[RPBE on r2SCAN geometries] Ru2Al3 in I4/mmm, silicon diffusion via vacancies, substituting for Al, as a complex with a vacant Al site (remark: the same calculation in r2SCAN missed its lab check): activation energy of diffusion at a fixed vacancy concentration = 1.05 eV
[RPBE on r2SCAN geometries] hafnium carbide in Fm-3m, niobium diffusion via vacancies, substituting for Hf, as a complex with a vacant Hf site (remark: the same calculation in r2SCAN missed its lab check): activation energy of diffusion at a fixed vacancy concentration = 5.62 eV
[RPBE on r2SCAN geometries] Ta2N in P-31m, Cd migration by the vacancy mechanism, on Ta's site, paired with a vacancy of Ta (remark: the same calculation in r2SCAN missed its lab check): activation energy of diffusion at a fixed vacancy concentration = 3.33 eV
[PBEsol on r2SCAN geometries] hafnium nitride in Fm-3m, iridium diffusion via vacancies, substituting for Hf, as a complex with a vacant Hf site (remark: the same calculation in r2SCAN missed its lab check): activation energy of diffusion at a fixed vacancy concentration = 2.79 eV